Task: estimate the PBEsol result for orthorhombic Hf3GeO8 in Immm, orthorhombic.
Answer: cell volume per atom 11.7 Å^3/atom